[r²SCAN+rVV10] porous organosilicate glass (SiCOH) with a CH3:Si ratio of 2:3 (Si27C18O45H54 model), reaction Si-O + H2 → Si-H + H-O of one molecule with one Si-O bond, at one 1.62 Å bond picked for a low transition state, with the attacked Si bonded to 3 O and 1 C, and the leaving O to 2 Si at an angle of 136° to the bond, at the transition state (remark: the glass is a bond-switching model): Bader charge on Si at the site of attack = 3.08 e, partial charge (Bader) on the leaving O = -1.56 e, Bader charge q of the attacking H from the incoming molecule = -0.62 e, Bader charge of the transferred hydrogen = 0.60 e